DFT results

gaseous AlMeCl2, name: dichloro(methyl)aluminium by ωB97M-V//ωB97X-D3(BJ) -> vertical IP 11.21 eV, first adiabatic ionization energy 10.24 eV
amorphous indium-gallium oxide (3:1 In:Ga), O atom (bonded to 3 In and 1 Ga at 1.98 to 2.18 Å), melt-quench model no. 2, without defects by r²SCAN with semicore states (remark: such values missed their lab check; a learned potential made the glass) -> electric quadrupole coupling constant C_Q of the O-17 nucleus 1.41 MHz
AlN (space group P63mc), ordered alloy with Mn substituting for 1 of 8 Al atoms, wurtzite-type, uncharged Al7MnN8 cell in space group P3m1, under pure shear stress along [-12-10] on (10-10), remaining stresses relaxed by DFT (PBEsol) (remark: not checked against measurements; earlier instabilities weren't tested) -> ideal shear strength τ_max (first peak of true stress vs. strain) 12.8 GPa, engineering shear strain γm corresponding to the stress maximum 20 %, solute-induced relative change in the ideal shear strength (ISS) of the host -23.8 %
amorphous Ga2O3 (a-Ga2O3), O atom (neighbours Ga at 1.84 Å (which has 4 O), Ga at 1.88 Å (4 O), Ga at 1.95 Å (5 O); 2.58 Å from the defect) at interstitial H (charge -1; as H on metal; nearest metals Ga at 1.6 Å, Ga at 2.5 Å, Ga at 2.6 Å, Ga at 2.8 Å and Ga at 3.7 Å) by DFT (r2SCAN) (remark: not checked against measurements; a learned potential made the glass; usually not the lowest form at this charge; includes a lasting rearrangement of the glass; without the cell's charged background, about 0.2 eV higher per unit of positive charge; with the core hole its sign may differ) -> initial-state O 1s core-level shift (CLS) from the mean O binding energy in the defect-free film 0.20 eV, initial-state O 1s core-level binding energy shift relative to the same atom in the defect-free structure -0.55 eV
bare Mo(110) slab, surface Mo atom (bonded to 10 Mo, and to 2 C and Mo of the adsorbate; 0.2 Å above the adsorbate-free surface's top heavy atom; one of 2 alike) beside intact adsorbed Mo(C6H6)2, adsorption density 0.89 nm⁻² by r²SCAN on r²SCAN+rVV10 geometries (remark: partly dissociated, with a bond stretched by over 18%; at best metastable, as a reacted form is lower) -> ground-state Bader charge of Mo 0.28 e, q_Bader(Mo) with the core hole (hole charge included) -0.17 e, highest minus lowest initial-state Mo 3d5/2 core-level shift (CLS) among like atoms 0.11 eV
amorphous gallium-zinc oxide (1:1 Ga:Zn), Zn atom (bonded to 4 O; 3.91 Å from the defect) at an O vacancy (charge 0; the missing O was bonded to 1 Ga and 3 Zn; nearest metals Ga at 1.6 Å, Zn at 1.8 Å, Zn at 2.5 Å, Zn at 2.7 Å and Ga at 3.6 Å) by LAK on r²SCAN geometries (remark: such values missed their lab check; a learned potential made the glass) -> ⁶⁷Zn quadrupole coupling constant (C_Q) -22.0 MHz
reaction Co(tmeda)Cl2(g) + 3 Si2Cl6(g) → CoSi(s) + tmeda(g) + 5 SiCl4(g), tmeda: tetramethylethylenediamine by ωB97M(2) with measured sublimation enthalpies and rev-vdW-DF2's formation energy of the solid (remark: the same calculation in ωB97M-V missed its lab check) -> enthalpy of reaction at 298 K -1.81 eV
zinc-blende InP (space group F-43m), As on In's site, charge +2, no free-carrier scattering, 1e20 defects/cm³ by PBEsol (partly with r²SCAN force constants) + T-matrix and Boltzmann transport (remark: the same calculation in r2SCAN missed its lab check on dopants that give free carriers) -> κ_lat at 300 K with the defects modeled as pure mass disorder 39.4 W m-1 K-1
Li in place of Al at the 180° domain wall on (10-10) in wurtzite AlN, the zigzag inversion boundary IDB*, charge -2, one defect per 93 Å² of wall, wall moving held flat by HSE06 on r²SCAN+rVV10 geometries (remark: not checked against measurements) -> energy barrier for moving the defect-free domain wall over the same wall area 3.071 eV
amorphous In-Zn oxide (In:Zn = 1:1), In atom (bonded to 6 O; 2.60 Å from the defect) at interstitial H (charge +1; as a hydroxyl; nearest metals Zn at 2.4 Å, Zn at 2.6 Å, In at 2.6 Å, In at 2.8 Å and In at 3.0 Å) by LAK on r²SCAN geometries (remark: such values missed their lab check, which had only other elements; a learned potential made the glass) -> ¹¹⁵In NMR quadrupolar coupling parameter C_Q -139 MHz
monoclinic (P21/c) Hf0.75Zr0.25O2 with La on 12.5% of the cation sites and compensating vacancies on 3.12% of the O sites, stress-free, one quasi-random Hf21Zr7La4O62 cell by DFT (PBEsol) -> mean static k value at fixed strain 19.9, lowest principal clamped static permittivity ε^S 17.2, intermediate principal value of the clamped static dielectric tensor 20.4, maximum principal static dielectric constant, strain-clamped 22.2
ordered Sc0.125Al0.875N (space group Cm), arsenic at the nitrogen position (As_N), chemically ordered alloy, host site 2a with 4-fold Al coordination, d_avg = 1.94 Å, in the growth limit that most favors the defect, μ_As = 0 eV and μ_N = -1.17 eV vs. the elements by r²SCAN with HSE06 band edges (remark: the host itself is unstable; the chemical potentials are unsure; not checked against measurements) -> defect formation energy of the +2 charge state for EF at the valence band edge 0.61 eV, defect formation energy of the 0 charge state for EF at the valence band edge 2.90 eV, defect formation energy of the -2 charge state for EF at the valence band edge 14.32 eV, midgap formation energy 2.90 eV
Al2MgO4 spinel, lithium at the magnesium position (Li_Mg) by hybrid DFT (HSE06) (remark: a lower state may be missing; not checked against measurements) -> zero-phonon energy for electron capture at a centre of charge 0 6.23 eV, lattice relaxation energy for electron capture by the 0 charge state 1.55 eV, mean phonon energy Eph for capture of an electron by the 0 charge state 77 meV, lower-bound estimate of the Huang–Rhys parameter S for electron trapping in charge state 0 20.2, classical NMP barrier (e⁻ capture, initial charge state 0) 3.55 eV, emission peak energy for radiative electron capture in charge state 0 4.68 eV
amorphous In-Zn oxide (In:Zn = 1:3), In atom (bonded to 6 O; 3.55 Å from the defect) at an O vacancy holding one H (charge +1; as H on metal; the missing O was bonded to 1 In and 3 Zn; nearest metals Zn at 1.9 Å, Zn at 1.9 Å, Zn at 2.5 Å, In at 2.7 Å and In at 3.3 Å) by LAK on r²SCAN geometries (remark: such values missed their lab check, which had only other elements; a learned potential made the glass; the structure isn't a minimum in HSE06) -> ¹¹⁵In NMR quadrupolar coupling parameter C_Q 91 MHz
amorphous WO3 with 4.1 OH per nm² (a model of tungsten's native oxide), reaction O-[C4H13NSi]* + HfCl4 → O-HfCl3* + [C4H13NSi]Cl at a full inhibitor layer of bis(dimethylamino)dimethylsilane (bound by SiMe2(NMe2)2 + 2 H* → SiC4H13N* + C2H7N; 2.0 per nm²), less one molecule per cell,, 1.46 nm² cell by r²SCAN+rVV10 (remark: not checked against measurements; one patch of a glass that a learned potential made; the product isn't quite the equation's) -> apparent activation energy relative to the separated reactants 1.15 eV, activation energy from the adsorbed state 3.21 eV, reaction energy to the adsorbed products, relative to the separated reactants -0.59 eV
gas-phase reaction InH2(NEtMe) → InH + HNEtMe by CCSD(T)//PBE0-D3(BJ) (remark: not checked against measurements) -> enthalpy of reaction at 298 K 15.3 kJ/mol